Computed values

Q: What does PET-OMAD-S (machine-learned potential) give for CuHf₂ZrN (space group P4/mmm, no. 123)?
A: The min. optical phonon freq. at Γ (imag. as negative) is 99.82 cm⁻¹.

Q: What does PET-OMat-S (machine-learned potential) give for MgCa₂PAs (space group Cmc2₁, no. 36)?
A: The min. optical phonon freq. at Γ (imag. as negative) is 92.16 cm⁻¹, the Tr(κ_L)/3 at 300 K is 2.746 W/(m K) and the mean κ_lat of the monoisotopic crystal at T = 300 K is 2.769 W/(m K).

Q: What does HSE06 hybrid DFT give for Be4Te3Se (space group Amm2)?
A: The min. optical phonon freq. at Γ (imag. as negative) is 31.29 cm⁻¹.

Task: estimate the HSE06 hybrid DFT result for Sc₃S₂ (space group R-3m, no. 166) (+6.75% [11-20]/[0001] shear strain).
Answer: min. optical phonon freq. at Γ (imag. as negative) 117.1 cm⁻¹

Q: What does GGA-PBEsol give for CdHgSSe (space group R3m, no. 160)?
A: The min. optical phonon freq. at Γ (imag. as negative) is 27.75 cm⁻¹, the Tr(κ_L)/3 at 300 K is 2.170 W/(m K), the lattice contribution to the thermal conductivity normal to the c axis at 300 K is 2.256 W/(m K) and the mean κ_lat of the monoisotopic crystal at T = 300 K is 2.189 W/(m K).

Q: What does r2SCAN meta-GGA give for Na₂Rb₄PAs (space group P-6m2, no. 187) (lattice fixed to that of K₄Na₂PAs)?
A: The min. optical phonon freq. at Γ (imag. as negative) is 52.10 cm⁻¹.

Task: estimate the GGA-PBEsol result for PtNb₂ (space group I4/mcm, no. 140).
Answer: min. optical phonon freq. at Γ (imag. as negative) 88.65 cm⁻¹

Task: estimate the GGA-PBEsol result for Sr2MnO2Cl2 (space group I4/mmm).
Answer: min. optical phonon freq. at Γ (imag. as negative) 85.86 cm⁻¹

Task: estimate the r2SCAN meta-GGA result for AlZnRhIr (space group F-43m, no. 216) (-2.4% biaxial strain parallel to (110), zero out-of-plane strain).
Answer: min. optical phonon freq. at Γ (imag. as negative) 193.0 cm⁻¹

Task: estimate the optB88-vdW result for PtHf₂Se₆ (space group P-3m1, no. 164).
Answer: min. optical phonon freq. at Γ (imag. as negative) -28.12 cm⁻¹

Q: What does r2SCAN meta-GGA give for cubic cesium hexabromohafnate?
A: The min. optical phonon freq. at Γ (imag. as negative) is 31.48 cm⁻¹, the average ε_∞ is 3.139, the directionally averaged long-wavelength refractive index is 1.772 and the linear birefringence (e-ray index minus o-ray index) is 0.000.

Q: What does GGA-PBEsol give for AlGa₃NAs₃ (space group P3m1, no. 156)?
A: The min. optical phonon freq. at Γ (imag. as negative) is 46.83 cm⁻¹.